Simulation summary

Ca3Mg2Ag (space group P4/mmm), neutral Mg-on-Ag antisite, 24-atom cell, from the pure elements by OFR2 (remark: doubtful: it includes the strain energy of another functional's geometry) → formation enthalpy 0.4 eV
W₄Pt₅Cu (space group No. 123) by r²SCAN → density of electronic states g(E) within roughly 0.2 eV on either side of the Fermi level 0.601 states/eV per atom
Ga₂SnTe (space group No. 122), (110) surface plane, d_slab = 13.1 Å by GGA-PBEsol → surface energy per unit area 0.5 J/m2
Ti₅Pd₃ (space group No. 123), (110) surface plane, d_slab = 10.2 Å by N12 → vacuum work function 3.7 eV
ZrTiVSe₆ (space group No. 8) by r2SCAN+D3(BJ) → average distance from Ti to its 6 nearest neighbors 2.552 angstrom, average distance from Zr to its 6 nearest neighbors 2.658 angstrom
ScBiO₃ (space group No. 14), (001) surface plane, d_slab = 11.3 Å by HSE06 → nearest-neighbor distance averaged over all atoms 2.069 angstrom, distance between the top and bottom atomic planes of the slab 9.917 angstrom, separation of the closest pair of atoms 1.967 angstrom
Sn₃P₄ (space group No. 166), neutral Sn vacancy defect (Vac_Sn) (6-fold site), 28-atom host supercell by r²SCAN → density of electronic states g(E) within roughly 0.4 eV on either side of the Fermi level 0.385 states/eV per atom
Lu₄Te₃O₄ (space group No. 12) by r²SCAN (remark: doubtful) → hole effective mass (harmonic mean over directions) 0.051 mₑ
ordered In₀.₈₇₅Ga₀.₁₂₅P₀.₁₂₅As₀.₈₇₅ (space group No. 1), neutral In vacancy defect (Vac_In) (site 3 of 7), relative to the pure elements, supercell of 32 atoms by GGA-PBEsol → formation enthalpy 3.1 eV
ordered InAs₀.₂Sb₀.₈ (space group No. 82), (100) surface plane, d_slab = 5.1 Å by GAM → CBM depth below vacuum 4.1 eV
Hf3ZrO8 (space group Pm), P substituting for O (site 2 of 8), 1 in 16 by GGA-PBEsol → theoretical largest energy gap near the Fermi level 0.942 eV, theoretical highest occupied to lowest unoccupied eigenvalue gap 0.365 eV
ZnFePO₅ (space group No. 2), neutral Fe vacancy defect (Vac_Fe) (site 2 of 2), 32-atom host supercell by r²SCAN → total magnetization of the cell 4 Bohr magnetons, maximum spin magnetic moment on a single atom 3.280 Bohr magnetons
YScN₂ (space group No. 47), neutral N vacancy defect (Vac_N) (next to 2 Sc and 4 Y), 24-atom host supercell by r²SCAN → mean radial displacement of the defect's first coordination shell (positive outward) 0.085 angstrom, largest host-atom relaxation distance 0.112 angstrom
CdGeTeO6 (space group P312) by r2SCAN+rVV10 → hole effective mass (harmonic mean over directions) 1.136 mₑ
KRhSe2 (space group P-3m1), (11-20) surface, 9.6 Å film by HSEsol → theoretical energy gap 0.9 eV
ordered ZrSi₁.₂₅Ge₀.₇₅ (space group No. 8) by r2SCAN+SOC → density of electronic states g(E) within roughly 0.4 eV on either side of the Fermi level 0.278 states/eV per atom, E_mix (ref. ZrSi₂ and ZrGe₂, both Cmcm) 15.58 meV atom⁻¹
CaPtH₄ (space group No. 71), (100) surface plane, d_slab = 7.7 Å by r²SCAN → surface energy per unit area 0.6 J/m2
Ba₇Bi₃O₂ (space group No. 139), neutral Ba vacancy defect (Vac_Ba) (site 2 of 3), relative to the pure elements, supercell of 24 atoms by MACE-MPA-0 (machine-learned potential) → formation enthalpy 1.7 eV
InGaSe₃ (space group No. 12), neutral Se vacancy defect (Vac_Se) (4-fold site), 30-atom host supercell by LDA → theoretical largest energy gap near the Fermi level 0.678 eV, theoretical highest occupied to lowest unoccupied eigenvalue gap 0.678 eV
TiMoCN (space group No. 164), neutral antisite Ti on the Mo sublattice (Ti_Mo), 32-atom host supercell by LDA → density of electronic states g(E) within roughly 0.4 eV on either side of the Fermi level 0.498 states/eV per atom
ordered Ta₀.₃₇₅Nb₀.₆₂₅As₀.₃₇₅P₀.₆₂₅ (space group No. 1), Bi-on-P substitution (Bi_P) (next to 6 Nb), on 1 of 10 sublattice sites by PET-OMat-S (machine-learned potential) → substitutional energy 3.8 eV
RbZnInAs₂ (space group No. 12) by HISS → theoretical energy gap 1.3 eV
InGa2Te3 (space group C2/m), sheet, 2 layers by LDA → ionization potential 5.2 eV
InGaAl3O8 (space group Cm) by r²SCAN → mean atomic volume 10 Å³ per atom